monolayer MoS2, with one top S in 16 missing, reaction WF6 → WF5* + F* (dissociative adsorption), 1.40 nm² cell by r2SCAN+rVV10 → d(W-S) of the new bond, product 2.61 Å, d(F-Mo) of the new bond, product 2.13 Å
inward transport of atomic boron at the RuAl (100) facet terminated by aluminum, 1.4 B atoms/nm², from its most stable site on the surface to that up to 2.15 Å deep by BEEF-vdW on rescaled rev-vdW-DF2 geometries (remark: not checked against measurements; not the effective barrier, as the route passes a lower minimum that would trap the atom) → E$_{TS}$ − E$_{IS}$ without zero-point energy 0.74 eV
β-Si$_{3}$N$_{4}$(0001) (NH$_{2}$: 6.0 nm⁻², NH: 6.0 nm⁻²), band of the Si-N stretch of NH2 bonded to Si (mixed with the motion of the slab's own bonds; 3 modes per cell) at the reacting site after the step N-H* + SiMe3(NMe2) → N-SiMe2(NMe2)* + CH4, 1.5 nm² cell by r2SCAN+rVV10 (remark: such values missed their lab check in r2SCAN+rVV10; the product may have lower forms) → harmonic freq. (intensity-weighted avg.) 846 cm^-1, harmonic wavenumber ν̃ of the deuterated analogue (D instead of H) 802 cm^-1
N2 adsorbed on Ru(0001) precovered with 1.3 dmpd per nm², 1.59 nm² cell, dmpd: 2,4-dimethylpentadienyl by rev-vdW-DF2 (remark: this method missed its lab check on clean surfaces; the clean surface's cell may differ in width) → change in adsorbate binding energy from the clean surface (positive = weakened, negative = strengthened) 0.00 eV
hydroxyl-covered monoclinic HfO$_{2}$($\bar{1}$11) with OH densities of 2.3 nm⁻² (terminal) and 2.3 nm⁻² (bridging), surface O atom (bonded to 2 Hf, and to Al of the adsorbate; 0.7 Å below the adsorbate-free surface's top heavy atom) beside the adsorbed product of the step O-H* + O-AlMe(OiPr)* → (O)2Al(OiPr)* + CH4 (earlier: AlMe2(OiPr) monomer binds at O-H and loses Me as CH4), coverage 0.76 per nm² by PBEsol ΔSCF on r2SCAN+rVV10 geometries (remark: its lab check passed, but had no case like this; the product may have lower forms) → O 1s binding energy (referenced to the vacuum level of the adsorbate-free surface, calibrated to one measured line) 535.24 eV, O 1s CLS relative to the substrate component -0.11 eV
H loss from adsorbed SiH$_{3}$N(CH$_{3}$)$_{2}$ to give SiH$_{2}$N(CH$_{3}$)$_{2}$* and H* on the Co/Si termination of CoSi(100) after preadsorption of 3.4 CO/nm², 1.17 nm² cell by harmonic transition-state theory on RPBE//rev-vdW-DF2 (remark: may be too fast, as any rise to the separated fragments isn't counted) → base-10 logarithm of the reaction probability per incident gas molecule at 300 °C, if not blocked by the layer -0.1
GaN, As$_{N}$-P$_{N}$ associate, charge +1, spin 1/2, about C1 symmetry, nucleus: Ga with 3 N at 1.92 Å and 1 As at 2.35 Å, 2.35 Å from the atom with the most spin by HSE (remark: the isotropic part lacks core polarization) → smallest-magnitude principal value of the ⁶⁹Ga hyperfine tensor 43.8 MHz, ⁶⁹Ga A-tensor eigenvalue of intermediate magnitude 44.8 MHz, gallium-69 hyperfine parameter along the principal axis of strongest coupling 127 MHz
amorphous gallium zinc oxide with an atomic Ga:Zn ratio of 5:1, Ga atom (bonded to 4 O at 1.78 to 1.90 Å), defect-free, quenched sample 3 by LAK on r2SCAN geometries (remark: such values missed their lab check; a learned potential made the glass) → ⁷¹Ga NMR quadrupolar coupling parameter C_Q -22.4 MHz
entrance-channel complex of the gas-phase TiBr$_{4}$ + CH$_{3}$SH → Ti(CH$_{3}$S)Br$_{3}$ + HBr protolysis, singlet by PW6B95-D3(BJ)//ωB97X-D3(BJ) (remark: not checked against measurements) → 298 K enthalpy referenced to the isolated reactants -35.3 kJ/mol
hexagonal TaN (space group P$\bar{6}$2m, No. 189), S$_{i}$ defect, S takes a site of N and pushes that atom out, under 1 bar each of H2S and H2, if no compound forms by RPBE on rescaled r2SCAN geometries (remark: not checked against measurements; the small cell strains the interstitial, raising its energy) → log10 of the sulfur solubility (atoms per host atom) at 100 °C -66.2, log10 of the sulfur solubility (atoms per host atom) at 400 °C -37.9, log10 of the sulfur solubility (atoms per host atom) at 800 °C -24.6
(2×1)-reconstructed Si(100) surface with one Si–OH and one Si–H per dimer, all Si–OH on the same side of the row, F atom (bonded to Ta; F-Ta 1.85 Å) of intact adsorbed TaF5, coverage 0.85 per nm² by r2SCAN ΔSCF on r2SCAN+rVV10 geometries (remark: not checked against measurements; the surface is metastable, as it has a lower form; less sure, as electrons probably drifted into a level that the hole pulls down) → F 1s binding energy shift with respect to the mean F bonded to Ta in the free TaF$_{5}$ molecule (5 atoms) -2.27 eV, final-state (screening) contribution to the F 1s binding-energy shift relative to F bonded to Ta in gaseous TaF$_{5}$, averaged over 5 such atoms -1.45 eV
non-polar orthorhombic (Pbcn) HfO2 with Ti on 12.5% of the cation sites, clamped to the polar phase's (001) plane at 0% biaxial strain, in its own lowest orientation, one quasi-random Hf28Ti4O64 cell by r²SCAN (remark: not checked against measurements) → shortest edge length of the pseudo-cubic unit cell 4.990 Å, median of the three pseudocubic lattice parameters 5.239 Å, largest pseudocubic lattice parameter 5.594 Å